r2SCAN predicts that silver selenide (Ag35Se) (P-6m2) has a magnetic moment of 0.0 μB per atom.